| compound | case | functional | remark | mean Al ECoN | average bond length d_avg at the Al site [angstrom] | average Bader effective charge of Al [e] | mean F–cation coordination number | average bond length d_avg at the F site [angstrom] | average Bader effective charge of F [e] |
|---|---|---|---|---|---|---|---|---|---|
| unsupported 6-cation-layer ZrO2 (101) slab cleaved from the tetragonal P42/nmc phase | Al substituting Zr (1) and F substituting O (1) per 45 Å² surface cell, in the first cation layer, bare, hkl referred to 3.6 × 3.6 × 5.2 Å | r2SCAN+rVV10 | not checked against measurements | 4.7 | 1.858 | 2.50 | 2 | 2.300 | -0.77 |